Calculated properties

Within DFT (PBEsol), the zinc-blende gallium phosphide(110) surface (7.8 Å film) is found to have a computed E_g (direct) of 1.764 eV. Experiment gives bulk GaP (F-43m) a smallest direct gap of 2.76 eV (E0 transition).
A 2D form of HfSnSe2S2 was studied in SCAN, where its valence band maximum below the vacuum level equals 6.32 eV.